Computed values

r²SCAN predicts that ordered PdSn0.5Ge0.5 (space group P21/c, No. 14) has a plasma frequency of 4.55 eV, a rms Fermi velocity of 6.84 ×10⁵ m/s, a resistivity times mean free path of 17.1 ×10⁻¹⁶ Ω m², a lowest plasma frequency of 3.95 eV, a highest plasma frequency of 4.97 eV and a resistivity times mean free path along best axis of 14.0 ×10⁻¹⁶ Ω m².
r²SCAN predicts that PdMg2Si (space group P63/mmc, No. 194) has a plasma frequency of 5.02 eV, a rms Fermi velocity of 7.28 ×10⁵ m/s, a resistivity times mean free path of 16.4 ×10⁻¹⁶ Ω m², a lowest plasma frequency of 3.16 eV, a highest plasma frequency of 5.73 eV and a resistivity times mean free path along best axis of 13.5 ×10⁻¹⁶ Ω m².
r²SCAN gives In5Zn2La5 (space group C2/m, No. 12) a plasma frequency of 2.10 eV, a rms Fermi velocity of 3.23 ×10⁵ m/s, a resistivity times mean free path of 39.3 ×10⁻¹⁶ Ω m², a lowest plasma frequency of 1.59 eV, a highest plasma frequency of 2.37 eV and a resistivity times mean free path along best axis of 31.2 ×10⁻¹⁶ Ω m².
r²SCAN predicts that MgNbB4 (space group P6/mmm) has a plasma frequency of 5.58 eV, a rms Fermi velocity of 5.89 ×10⁵ m/s, a resistivity times mean free path of 10.2 ×10⁻¹⁶ Ω m², a lowest plasma frequency of 4.77 eV, a highest plasma frequency of 5.95 eV and a resistivity times mean free path along best axis of 9.02 ×10⁻¹⁶ Ω m².
r²SCAN predicts that ZrScY2As4 (space group P2/m, No. 10) has a plasma frequency of 3.98 eV, a rms Fermi velocity of 7.81 ×10⁵ m/s, a resistivity times mean free path of 24.5 ×10⁻¹⁶ Ω m², a lowest plasma frequency of 3.88 eV, a highest plasma frequency of 4.08 eV and a resistivity times mean free path along best axis of 23.6 ×10⁻¹⁶ Ω m².
r²SCAN gives Ti7NbN8 (space group Fm-3m) a plasma frequency of 6.97 eV, a rms Fermi velocity of 6.62 ×10⁵ m/s and a resistivity times mean free path of 6.93 ×10⁻¹⁶ Ω m².
r2SCAN+rVV10 gives Ba8NiAg2 (space group C2/m) a plasma frequency of 1.33 eV, a rms Fermi velocity of 2.24 ×10⁵ m/s, a resistivity times mean free path of 67.2 ×10⁻¹⁶ Ω m², a lowest plasma frequency of 1.27 eV, a highest plasma frequency of 1.36 eV and a resistivity times mean free path along best axis of 63.9 ×10⁻¹⁶ Ω m².
r²SCAN gives Ni3PdPt3 (space group R-3) a plasma frequency of 4.15 eV, a rms Fermi velocity of 3.03 ×10⁵ m/s, a resistivity times mean free path of 11.8 ×10⁻¹⁶ Ω m², a lowest plasma frequency of 4.03 eV, a highest plasma frequency of 4.40 eV and a resistivity times mean free path along best axis of 10.3 ×10⁻¹⁶ Ω m².